| formula | space group | case | theory | remark | result | experimental value |
|---|---|---|---|---|---|---|
| Br₆CaLaNa | P3, No. 143 | - | PBEsol | - | cell volume per atom 27.1 Å³/atom | - |
| As₂CaO₈Pt | C2/m, No. 12 | - | r²SCAN+SOC | - | cell volume per atom 13.0 Å³/atom | - |
| CdSbScTe | R3m, No. 160 | - | HSE06 | doubtful | harmonic average of the effective mass of holes over crystal directions 1.196 m₀ | - |
| CdHgS2 | I-42d | - | PBEsol+D3(BJ) | - | theoretical minimum vertical band gap 0.447 eV | - |
| InSbSe₃ | Cmc2₁, No. 36 | +3% uniaxial deformation along [100] | GW (G0W0 from HSE06) | - | theoretical VBM–CBM gap 0.61 eV | unstrained InSbSe3 (α, orthorhombic): band gap = 1.1 eV |
| AgBi₃S₆ | P1̄, No. 2 | uniaxial strain ∥ [010]: +1.6%, transverse dimensions constant | PET-OMat-S (machine-learned potential) | without LO-TO splitting | highest-frequency Γ mode without LO–TO splitting 294 1/cm | - |
| La₄O | Pm3̄m, No. 221 | biaxially strained by -0.8% in the (110) plane | HISS | - | cell volume per atom 28.7 Å³/atom | - |
| Mg₄NbO₄S | I4/m, No. 87 | - | PBEsol | - | formation energy from the elements -1.98 eV/atom | - |
| Ba₂GaO₆Ta | Fm3̄m, No. 225 | - | mBEEF | - | theoretical VBM–CBM gap 4.43 eV | - |
| MoRuTi₂ | Fm3̄m, No. 225 | - | r²SCAN+rVV10+SOC | - | cell volume per atom 14.9 Å³/atom | - |
| CdHgS₅Zn₃ | Imm2, No. 44 | with the lattice vectors of CdHgZn₃Se₅ | vdW-DF3-opt1 | - | theoretical minimum vertical band gap 0.527 eV | - |
| AlCu₂Ir | P4mm, No. 99 | - | HSE06 | - | cell volume per atom 12.8 Å³/atom | - |
| Ag₄CaSb₂ | R3̄m, No. 166 | - | r²SCAN+D3(BJ) | - | density of electronic states g(E) within roughly 0.2 eV on either side of the Fermi level 0.137 states/eV per atom | - |
| Ga5N2PAs2 | R3m | on the lattice of Al5N2PAs2 | PBEsol | - | theoretical VBM–CBM gap 0.00 eV | - |
| NbW₄ | I4/mmm, No. 139 | - | SevenNet-0 (machine-learned potential) | - | formation energy from the elements -0.08 eV/atom | - |
| zinc(II) oxide | - | +3.6% shear deformation between [11̄00] and [112̄0] | HSE06 | - | theoretical minimum vertical band gap 2.450 eV | unstrained ZnO (P63mc): band gap = 3.2 eV (300 K) |
| AlHfInZr | P4mm, No. 99 | - | HSE06 | - | formation energy from the elements -0.40 eV/atom | - |
| BaCuGa | P6̄m2, No. 187 | - | HSE06 | - | formation energy from the elements -0.20 eV/atom | - |
| ordered Zr₀.₅Ti₀.₅N | R3̄m, No. 166 | - | OFR2 | - | density of electronic states g(E) within roughly 0.2 eV on either side of the Fermi level 0.397 states/eV per atom; average Fermi velocity 6.664 10⁵ m/s; E − E(P6̄m2) -83.64 meV/atom | - |
| Mo2Al | I4/mmm | - | rVV10 | - | cell volume per atom 15.9 Å³/atom | - |
| HgPb₃STe₃ | Pm, No. 6 | - | HSE06 | - | mean interatomic distance between lead and its 4 nearest neighbouring atoms 3.098 Å | - |
| BaGeSi₂Zn | I4̄m2, No. 119 | - | PBEsol | - | cell volume per atom 20.6 Å³/atom | - |
| AsCdSeTl | R3m, No. 160 | - | PBEsol | - | formation energy from the elements -0.17 eV/atom | - |
| Mo₃SSe₇W | P3m1, No. 156 | - | HSE06+D3(BJ) | - | theoretical minimum vertical band gap 1.419 eV | - |
| Bi₂In₃P | P3m1, No. 156 | - | LDA | - | lowest zone-center optical phonon frequency (negative if imaginary) 21.69 1/cm | - |
| EuLiSF | P4/nmm | - | SevenNet-l3i5 (machine-learned potential) | - | K_0 56 GPa | - |
| fluorite-type strontium dichloride | - | - | PBEsol | - | average lattice thermal conductivity at 300 K 2.810 W/mK; isotopically pure lattice thermal conductivity κ_pure at 300 K, averaged over x, y and z 2.832 W/mK | thermal conductivity = 2.2074 W/(m K) (ceramic, 299.01 K, 99% dense, hot pressed with 3 vol% TiO2, corrected for radiation and TiO2, radial heat flow) |
| RbY2InS4 | P-6m2 | +2% biaxial strain in the (11-20) plane, other dimensions held | PBEsol | - | static k value 19.5 | - |
| AgAlHfPd | F4̄3m, No. 216 | - | PBEsol | - | formation energy from the elements -0.50 eV/atom | - |
| ordered MoGe₀.₅Si₁.₅ | Cm, No. 8 | - | HSE06 | doubtful: it includes the strain energy of another functional's geometry | formation energy from the elements -0.44 eV/atom | - |
| Ba2SnMnO6 | Fm-3m | - | PET-OMat-S (machine-learned potential) | not the ground state; without LO-TO splitting | highest-frequency Γ mode without LO–TO splitting 627 1/cm | - |
| TiPdGe | P-62m | - | HSE06 | - | density of electronic states g(E) within roughly 0.2 eV on either side of the Fermi level 0.218 states/eV per atom | - |